Simulation summary

Calculations on ordered Ta₀.₅Nb₀.₅W (Imm2, #44) with DFT (PBEsol) yield a volume of 16.5 Å³/atom. Calculations on Na₃LiCl₂I₂ (C2, #5) with DFT (PBEsol) yield a mean electronic relative permittivity of 2.620 and a long-wavelength refractive index (mean over directions) of 1.619. Calculations on the Pd-Pt-Pb compound Pd₃PtPb₄ (Pm, #6) with DFT (PBEsol) yield a volume of 20.7 Å³/atom. Calculations on Cs₂SnCl₄Br₂ (I4/mmm, #139) with DFT (PBEsol) yield a shear modulus (Hill average) of 6.11 GPa, a Young's modulus (Hill average) of 15.43 GPa, an elastic constant C11 of 20.10 GPa, an elastic constant C12 of 5.26 GPa and an elastic constant C13 of 7.83 GPa. Calculations on ZnAl₂SiO₆ (R3, #146) with r2SCAN meta-GGA yield a calculated smallest direct gap of 5.601 eV. With WC, we obtain for strontium bismuth niobium oxide (Sr₂BiNbO₆) (R-3, #148) a calculated band gap of 2.00 eV. Calculations on cadmium copper antimonide (CdCuSb₂) (Amm2, #38) with r2SCAN meta-GGA yield a density of states within about 0.2 eV of the Fermi level of 0.314 states/eV per atom, a mean Fermi velocity of 10.51 10⁵ m/s, a Drude plasma energy (mean over directions) of 6.516 eV and a resistivity times mean free path, ρλ (mean over directions) of 13.79 10⁻¹⁶ Ω m². Calculations on Ta₃Nb₃Mo₂WMn₃ (Imm2, #44) with DFT (PBEsol) yield a bulk modulus of 242 GPa.